DFT results

| compound | symmetry | functional | remark | result |
|---|---|---|---|---|
| CaLa2GeO6 | R-3 | r2SCAN | - | distance between the nearest germanium and oxygen atoms 1.91 Å; distance between the nearest calcium and oxygen atoms 2.26 Å; distance between the nearest lanthanum and oxygen atoms 2.39 Å |
| Sc5Ir4Sn | P4/mmm | r2SCAN | - | bare Drude plasma energy 3.76 eV; smallest principal Drude plasma energy ħω_p 3.67 eV; lowest plasmon energy ħω_pl 12.83 eV; negative of the ratio of the real to the imaginary part of the permittivity at 633 nm 0.38; solar-weighted absorptance of an optically thick sample 41 %; daylight transmission at 10 nm thickness 29 % |
| CaTi2Ir3 | P4/mmm | r2SCAN | - | ε_1 at 633 nm 3.7; dielectric loss factor ε″ at 633 nm wavelength 26 |
| Zr2SbAs | P63/mmc | r2SCAN | - | absorption cross section per unit volume of a small sphere in water from 400 to 700 nm 14 μm²/μm³; absorption cross section per unit volume of a small sphere in water from 700 to 1350 nm 5.9 μm²/μm³ |
| RaCu3O4 | Cmmm | r2SCAN | - | calculated E_gap 0.64 eV |
| Ba2RhH5 | I4mm | r2SCAN with spin–orbit coupling | - | SOC-induced valence-band spin splitting 20 meV; conduction-electron spin splitting 0.00 meV |
| K4La3PuS8 | R-3m | r2SCAN+rVV10 | - | mean atomic volume 28.2 Å³/atom |
| Rb2Cr3As3 | Amm2 | r2SCAN | - | distance between the nearest chromium and arsenic atoms 2.50 Å; distance between the nearest rubidium and arsenic atoms 3.38 Å |
| LaYTeO6 | P-31c | r2SCAN shifted to the HSE06 gap | - | long-wavelength refractive index 1.86; high-frequency dielectric constant 3.47; n(589 nm) 1.89; double refraction at long wavelengths 0.059; birefringence at 589 nm 0.062; Abbe value 44 |
| Y2Ag5Zn12 | R-3m | r2SCAN | - | d_NN(Zn–Zn) 2.54 Å; distance between the nearest silver and zinc atoms 2.61 Å; d_NN(Ag–Ag) 2.73 Å; distance between the nearest yttrium and silver atoms 3.15 Å |
| Na2HfTe3 | C2/m | r2SCAN+rVV10 | - | formation energy relative to the convex hull 0.0 meV per atom; energy of cohesion 3.84 eV atom⁻¹; calculated density 5.76 g/cm^3; formation energy per atom including spin-orbit coupling -1.085 eV atom⁻¹ |
| KH2ICl8 | P-1 | r2SCAN+rVV10 | - | density-of-states mass m_d* for holes 3.0 m0; effective density of states for holes at T = 300 K 1.3e+20 cm⁻³; energy spacing of the two uppermost valence bands 0.37 eV |
| Ba2AgZnSn2 | P-6m2 | r2SCAN | - | density of states at the Fermi level 0.39 per eV per atom |
| cubic K2TeBr6 | Fm-3m | r2SCAN+rVV10 | - | elastic constant C11 25.3 GPa; elastic constant C12 13.4 GPa; elastic constant C44 10.4 GPa |
| BaSrSb | P4/nmm | r2SCAN+rVV10 | - | slope of ln(magnetic moment) vs. ln(volume) 0.08; bulk modulus 28.7 GPa |
| La2CoPdO6 | P21/c | r2SCAN+U | - | pressure derivative of the band gap -0.5 meV/GPa; calculated V(dE_g/dV) 0.08 eV; calculated change in the smallest direct energy gap per unit volumetric strain 0.14 eV; slope of ln(magnetic moment) vs. ln(volume) 0.16; bulk modulus 161 GPa |
| NaHgAlCl4 | P21/m | r2SCAN+rVV10 | - | mean Bader atomic volume of sodium 9.8 Å3; mean Bader atomic volume of mercury 43.3 Å3; mean Bader atomic volume of aluminum 4.5 Å3; mean Bader atomic volume of chlorine 34.0 Å3 |
| YSc3Hf | P-1 | r2SCAN | - | heat of formation 0.07 eV atom⁻¹ |
| Ge2IBr3 | C2/m | r2SCAN with spin–orbit coupling | - | r²SCAN bandgap including SOC 2.21 eV |
| BaSiO3 | C2/c | r2SCAN | - | pressure derivative of the band gap 67.5 meV/GPa; calculated V(dE_g/dV) -4.52 eV; calculated change in the smallest direct energy gap per unit volumetric strain -4.62 eV; bulk modulus 67.0 GPa |
| Pr2(CN2)NBr | Cmmm | r2SCAN shifted to the HSE06 gap | 4f levels left out | calculated optical absorption onset relative to E_g 0.80 eV; direct-transition absorption onset at α = 10 × 10⁴ cm⁻¹ 4.36 eV; 589 nm absorption coefficient due to k-conserving transitions 0.00 per μm; limiting efficiency of a 0.5-micrometre-thick solar cell based on the direct absorption spectrum 1.8 % |
| AcSi3N5 | P2_12_12_1 | r2SCAN | - | principal component of the electric field gradient at the actinium site 39.5 ×10²¹ V/m²; asymmetry parameter η of the Ac EFG tensor 0.17 |
| HfInH | P-6m2 | r2SCAN | - | plasma energy 5.03 eV; √⟨v_F²⟩ 7.60 ×10⁵ m/s; resistivity–mean free path product (ρλ) 15.9 ×10⁻¹⁶ Ω m²; lowest Drude plasma frequency 4.45 eV; maximum plasma energy ħω_p 5.29 eV; ρλ product along the best axis 15.2 ×10⁻¹⁶ Ω m² |
| Mn3Rh | I4/mmm | r2SCAN | - | modulus of elasticity in shear 72.7 GPa; Young's modulus E 182 GPa; Poisson's ratio 0.25; calculated density 7.90 g/cm^3; bulk modulus 121 GPa; universal elastic anisotropy index 1.1 |
| YRu2Al2B | P4/mmm | r2SCAN | - | absorption cross section per unit volume of a small sphere in water from 400 to 700 nm 16 μm²/μm³; absorption cross section per unit volume of a small sphere in water from 700 to 1350 nm 8.7 μm²/μm³ |
| TlMn(SO4)2 | P-1 | r2SCAN+U | - | m*_DOS (electrons) 12 m0; N_c at 300 K 1.1e+21 cm⁻³; ΔE to next CB (same spin) 2.21 eV; m_h 6.2 m0; density-of-states mass m_d* for holes 6.7 m0; effective density of states for holes at T = 300 K 4.4e+20 cm⁻³ |
| HfSnAs2 | P-6m2 | r2SCAN | - | average QTAIM charge of Hf 1.77 e; average QTAIM charge of Sn 0.74 e; average QTAIM charge of As -1.26 e |
| Cu2PO4 | P-1 | r2SCAN | - | compression modulus 85 GPa |
| C14H8Br2N2O2Re | P-1 | r2SCAN+rVV10 | - | absolute local spin moment on Re including SOC 0.31 Bohr magnetons |
| Co2P2O7 | C2/c | r2SCAN+U | - | m*_DOS (electrons) 21 m0; N_c at 300 K 2.4e+21 cm⁻³; ΔE to next CB (same spin) 0.06 eV; m_h 6.7 m0; density-of-states mass m_d* for holes 8.6 m0; effective density of states for holes at T = 300 K 6.3e+20 cm⁻³ |
| K2CaMnI6 | R-3 | r2SCAN+U+rVV10 | - | absolute local spin moment on Mn including SOC 4.63 Bohr magnetons |
| Na6CrCl8 | I4/mmm | HSE06 | - | calculated min. direct gap 3.23 eV |